Computed values

| formula | system | method | remark | result |
|---|---|---|---|---|
| interstitial-type H defect near the interface of an orthorhombic HfO2(100) layer on non-crystalline SiO2 | host a-SiO2, depth from interface 2: 2.8 Å, bonded neighbors: 1 O at q = +1, 1 Hf and 1 Si at q = -1 | r2SCAN | one site in one model; its depth differs with its charge; the same calculation in HSE06 missed its lab check | effective Hubbard correlation energy U of the defect at charge 0 -3.77 eV |
| CF2 on an AlN(0001) slab with 75% as many F as top Al atoms | molecularly adsorbed at 1.00 per nm² | RPBE-D3//r2SCAN+rVV10 | not checked against measurements; the slab has an unscreened polarization field; at best metastable, as a reacted form is lower in r2SCAN+rVV10; a bond of the surface opens | energy of adsorption, negative when adsorption is favorable -1.39 eV |